Computed values

InAl2BAs4 in R3m, (11-20) surface, 5.9 Å film / r2SCAN / E_vac − E_CBM 4.55 eV
BaIr2In9 in P6/mmm, Fe_Ir, site fraction 1/4 / HSE06 (remark: doubtful: it includes the strain energy of another functional's geometry) / substitution energy 2.98 eV